formula	space group	case	method	result
ordered RbMg0.5Cd0.5F3	P4/mmm	chlorine replacing fluorine (next to 2 Cd), substituted fraction x = 1/18	hybrid DFT (HSE06)	lattice constant a 5.990 Å; lattice constant c 4.569 Å; mean distance from the doped site to its 2 nearest neighbours 2.486 Å; change in volume per atom 5.686 %
Ga2SSe2	Cc	-	hybrid DFT (HSE06)	lattice constant a 11.70 Å; lattice constant b 6.656 Å; lattice constant c 7.405 Å